First-principles data

Within DFT-HSE06, ScTi₅ [P6̄2m] (on the lattice of ScHf5) is found to have a theoretical electronic band gap of 0.00 eV. BaSrHf2O6 [R3] was studied in TPSSh, where its theoretical electronic band gap equals 5.57 eV. Within DFT-PBEsol, ordered Ca₀.₅Sr₀.₅F [C2/m] is found to have a theoretical electronic band gap of 0.00 eV. ordered YSi₀.₇₅Ge₀.₂₅ [Cm] was studied in GAM, where its theoretical electronic band gap equals 0.00 eV. NbFeIr₆ [P6̄m2] was studied in AM05 (remark: not the ground state), where its theoretical electronic band gap equals 0.00 eV. Within DFT (LDA), LuNi2Si2 [I4/mmm] (+1% uniaxial strain along [100]) is found to have a theoretical electronic band gap of 0.00 eV. Within rev-vdW-DF2, ordered SnS₁.₅Te₀.₅ [Pm] is found to have a theoretical electronic band gap of 0.00 eV. GaAlSe₃ [Cmc2₁] was studied in HSE06+D3(BJ), where its theoretical electronic band gap equals 2.46 eV. Within DFT-HSE06, ordered Al₀.₈In₀.₂P₀.₈Sb₀.₂ [I4̄] is found to have a theoretical electronic band gap of 2.17 eV. Within GLLB-SC, TiPtSi [F4̄3m] (+1% biaxial strain in the (001) plane) is found to have a theoretical electronic band gap of 1.37 eV. Within PBEsol+D3(BJ), ordered Zn₀.₅Hg₀.₅Se₀.₅Te₀.₅ [P3m1] (+1.5% biaxial strain in the (001) plane) is found to have a theoretical electronic band gap of 0.00 eV. Within DSH, Zn₂ScGa₃O₈ [R3̄m] is found to have a theoretical electronic band gap of 5.71 eV.